DFT results

reaction Ru(tmm)* → Ru(CH2C(CH)CH2)* + H* on Ru(10-11), tmm: trimethylenemethane by optB88-vdW//rev-vdW-DF2 (remark: the same calculation in rev-vdW-DF2 missed its lab check) -> activation barrier relative to the adsorbed reactant 0.49 eV
CHCCHCH(C)O* → CHCCH* + CCHO* on Mo(111) by r2SCAN+rVV10//rev-vdW-DF2 (remark: the same calculation in rev-vdW-DF2 missed its lab check) -> activation barrier relative to the adsorbed reactant 0.61 eV